Calculations on free holes in Ba2AuN in R-3m with HSE06 with spin–orbit coupling yield a 600 K Seebeck coefficient when doped to 1e+18 carriers per cubic centimeter of 715 μV K⁻¹, a 600 K Seebeck coefficient when doped to 1e+19 carriers per cubic centimeter of 518 μV K⁻¹, a 600 K Seebeck coefficient when doped to 1e+20 carriers per cubic centimeter of 323 μV K⁻¹ and a 600 K Seebeck coefficient when doped to 1e+21 carriers per cubic centimeter of 142 μV K⁻¹.
Calculations on free holes in AgCuIn2Te2Se2 in C2 with r2SCAN with spin–orbit coupling (remark: The undoped crystal's own electrons and holes change the coefficient by 10 μV/K or more up to 10¹⁸ per cm³ at 300 K, up to 10¹⁹ at 600 K and up to 10²⁰ at 900 K, and the second set's often at heavier doping and lower temperature too. Those values, of which some even have their sign reversed, hang on the gap, and on giving electrons and holes the same relaxation time. r2SCAN usually makes a gap too narrow. HSE06 gives these bands a gap of 0.65 eV) yield a 600 K Seebeck coefficient when doped to 1e+18 carriers per cubic centimeter of -90 μV K⁻¹, a 600 K Seebeck coefficient when doped to 1e+19 carriers per cubic centimeter of 245 μV K⁻¹, a 600 K Seebeck coefficient when doped to 1e+20 carriers per cubic centimeter of 207 μV K⁻¹ and a 600 K Seebeck coefficient when doped to 1e+21 carriers per cubic centimeter of 93 μV K⁻¹.
Calculations on conduction electrons in Cu2MgIn2S5 in Cm with r2SCAN with spin–orbit coupling (remark: The undoped crystal's own electrons and holes change the coefficient by 10 μV/K or more up to 10¹⁸ per cm³ at 600 K and up to 10¹⁹ at 900 K, and the second set's often at heavier doping and lower temperature too. Those values hang on the gap, and on giving electrons and holes the same relaxation time. r2SCAN usually makes a gap too narrow. HSE06 gives these bands a gap of 1.26 eV) yield a 600 K Seebeck coefficient when doped to 1e+18 carriers per cubic centimeter of -295 μV K⁻¹, a 600 K Seebeck coefficient when doped to 1e+19 carriers per cubic centimeter of -167 μV K⁻¹ and a 600 K Seebeck coefficient when doped to 1e+20 carriers per cubic centimeter of -58 μV K⁻¹.
Calculations on electrons in BiSb3Te6 in Cm with r2SCAN with spin–orbit coupling (remark: The undoped crystal's own electrons and holes change the coefficient by 10 μV/K or more up to 10¹⁸ per cm³ at 300 K, up to 10¹⁹ at 600 K and up to 10²⁰ at 900 K, and the second set's often at heavier doping and lower temperature too. Those values, of which some even have their sign reversed, hang on the gap, and on giving electrons and holes the same relaxation time. r2SCAN usually makes a gap too narrow. HSE06 gives these bands a gap of 0.12 eV) yield a 600 K Seebeck coefficient when doped to 1e+18 carriers per cubic centimeter of 36 μV K⁻¹, a 600 K Seebeck coefficient when doped to 1e+19 carriers per cubic centimeter of -46 μV K⁻¹, a 600 K Seebeck coefficient when doped to 1e+20 carriers per cubic centimeter of -101 μV K⁻¹ and a 600 K Seebeck coefficient when doped to 1e+21 carriers per cubic centimeter of -59 μV K⁻¹.
With r2SCAN with spin–orbit coupling, we obtain for conduction electrons in Mg4B6O12S in I-43m a 600 K Seebeck coefficient when doped to 1e+18 carriers per cubic centimeter of -496 μV K⁻¹, a 600 K Seebeck coefficient when doped to 1e+19 carriers per cubic centimeter of -300 μV K⁻¹ and a 600 K Seebeck coefficient when doped to 1e+20 carriers per cubic centimeter of -126 μV K⁻¹.
Calculations on conduction electrons in scheelite-type sodium pertechnetate in I4_1/a with r2SCAN with spin–orbit coupling yield a 600 K Seebeck coefficient when doped to 1e+18 carriers per cubic centimeter of -714 μV K⁻¹, a 600 K Seebeck coefficient when doped to 1e+19 carriers per cubic centimeter of -516 μV K⁻¹, a 600 K Seebeck coefficient when doped to 1e+20 carriers per cubic centimeter of -319 μV K⁻¹ and a 600 K Seebeck coefficient when doped to 1e+21 carriers per cubic centimeter of -137 μV K⁻¹.
With HSE06 with spin–orbit coupling, we obtain for holes in Sr2Mg2P3 in C2/m a 600 K Seebeck coefficient when doped to 1e+18 carriers per cubic centimeter of 588 μV K⁻¹, a 600 K Seebeck coefficient when doped to 1e+19 carriers per cubic centimeter of 390 μV K⁻¹, a 600 K Seebeck coefficient when doped to 1e+20 carriers per cubic centimeter of 198 μV K⁻¹ and a 600 K Seebeck coefficient when doped to 1e+21 carriers per cubic centimeter of 28 μV K⁻¹.
Calculations on conduction electrons in calcium hydroxide (Ca(OH)2) in C2/c with HSE06 with spin–orbit coupling yield a 600 K Seebeck coefficient when doped to 1e+18 carriers per cubic centimeter of -490 μV K⁻¹, a 600 K Seebeck coefficient when doped to 1e+19 carriers per cubic centimeter of -295 μV K⁻¹ and a 600 K Seebeck coefficient when doped to 1e+20 carriers per cubic centimeter of -122 μV K⁻¹.
With HSE06 with spin–orbit coupling, we obtain for free holes in NaBaSbS3 in P2_1/c a 600 K Seebeck coefficient when doped to 1e+18 carriers per cubic centimeter of 621 μV K⁻¹, a 600 K Seebeck coefficient when doped to 1e+19 carriers per cubic centimeter of 423 μV K⁻¹, a 600 K Seebeck coefficient when doped to 1e+20 carriers per cubic centimeter of 234 μV K⁻¹ and a 600 K Seebeck coefficient when doped to 1e+21 carriers per cubic centimeter of 76 μV K⁻¹.
Calculations on free holes in HgCdS2 in P3m1 with HSE06 with spin–orbit coupling yield a 600 K Seebeck coefficient when doped to 1e+18 carriers per cubic centimeter of 645 μV K⁻¹, a 600 K Seebeck coefficient when doped to 1e+19 carriers per cubic centimeter of 447 μV K⁻¹, a 600 K Seebeck coefficient when doped to 1e+20 carriers per cubic centimeter of 255 μV K⁻¹ and a 600 K Seebeck coefficient when doped to 1e+21 carriers per cubic centimeter of 105 μV K⁻¹.
Calculations on conduction electrons in rhodium silicide (RhSi) in P2_1/c with HSE06 with spin–orbit coupling yield a 600 K Seebeck coefficient when doped to 1e+18 carriers per cubic centimeter of -6 μV K⁻¹, a 600 K Seebeck coefficient when doped to 1e+19 carriers per cubic centimeter of -7 μV K⁻¹, a 600 K Seebeck coefficient when doped to 1e+20 carriers per cubic centimeter of -17 μV K⁻¹ and a 600 K Seebeck coefficient when doped to 1e+21 carriers per cubic centimeter of -72 μV K⁻¹.
Calculations on conduction electrons in Sr3Al3N5 in P-1 with HSE06 with spin–orbit coupling yield a 600 K Seebeck coefficient when doped to 1e+18 carriers per cubic centimeter of -443 μV K⁻¹, a 600 K Seebeck coefficient when doped to 1e+19 carriers per cubic centimeter of -250 μV K⁻¹ and a 600 K Seebeck coefficient when doped to 1e+20 carriers per cubic centimeter of -93 μV K⁻¹.
Calculations on free holes in BaVO2(PO4) in P2_1/c with HSE06 with spin–orbit coupling (remark: The holes are so heavy that they may hop rather than move in bands, which the calculation assumes) yield a 600 K Seebeck coefficient when doped to 1e+18 carriers per cubic centimeter of 749 μV K⁻¹, a 600 K Seebeck coefficient when doped to 1e+19 carriers per cubic centimeter of 551 μV K⁻¹, a 600 K Seebeck coefficient when doped to 1e+20 carriers per cubic centimeter of 354 μV K⁻¹ and a 600 K Seebeck coefficient when doped to 1e+21 carriers per cubic centimeter of 165 μV K⁻¹.
With HSE06 with spin–orbit coupling, we obtain for conduction electrons in zinc perrhenate (ZnRe2O8) in P-3m1 a 600 K Seebeck coefficient when doped to 1e+18 carriers per cubic centimeter of -812 μV K⁻¹, a 600 K Seebeck coefficient when doped to 1e+19 carriers per cubic centimeter of -614 μV K⁻¹, a 600 K Seebeck coefficient when doped to 1e+20 carriers per cubic centimeter of -415 μV K⁻¹ and a 600 K Seebeck coefficient when doped to 1e+21 carriers per cubic centimeter of -217 μV K⁻¹.
Calculations on conduction electrons in half-Heusler ScPtSb in F-43m with r2SCAN with spin–orbit coupling (remark: The undoped crystal's own electrons and holes change the coefficient by 10 μV/K or more up to 10¹⁸ per cm³ at 600 K and up to 10¹⁹ at 900 K, and the second set's often at heavier doping and lower temperature too. Those values, of which some even have their sign reversed, hang on the gap, and on giving electrons and holes the same relaxation time. HSE06 gives these bands a gap of 0.79 eV) yield a 600 K Seebeck coefficient when doped to 1e+18 carriers per cubic centimeter of -374 μV K⁻¹, a 600 K Seebeck coefficient when doped to 1e+19 carriers per cubic centimeter of -519 μV K⁻¹, a 600 K Seebeck coefficient when doped to 1e+20 carriers per cubic centimeter of -328 μV K⁻¹ and a 600 K Seebeck coefficient when doped to 1e+21 carriers per cubic centimeter of -144 μV K⁻¹.
Calculations on electrons in Sr2GaNbO6 in I4/m with HSE06 with spin–orbit coupling yield a 600 K Seebeck coefficient when doped to 1e+18 carriers per cubic centimeter of -785 μV K⁻¹, a 600 K Seebeck coefficient when doped to 1e+19 carriers per cubic centimeter of -586 μV K⁻¹, a 600 K Seebeck coefficient when doped to 1e+20 carriers per cubic centimeter of -390 μV K⁻¹ and a 600 K Seebeck coefficient when doped to 1e+21 carriers per cubic centimeter of -203 μV K⁻¹.